Computed values

According to rev-vdW-DF2, *NbF5 + *SiH3 → *NbF4 + *SiH3F on Si-terminated NbSi2(10-12) (remark: the saddle is only one stage's, and another may be higher; a lower path, on which other bonds change too, may exist; DFT didn't follow the whole path) has a breaking Nb-F bond distance at the TS of 2.03 Å, a length of the forming F-Si bond in the transition state of 2.12 Å, a TS imaginary mode frequency with a frozen slab (absolute value) of 129 cm-1, a net QTAIM charge on the adsorbate in the transition state of -1.05 e and a zero-point energy contribution to the forward activation barrier of 0.01 eV.